We ran HSE06 on LiFe3O4 (P-1, #2) and found that its sizes of the largest moments within atomic spheres (Fe) is 3.98 μB.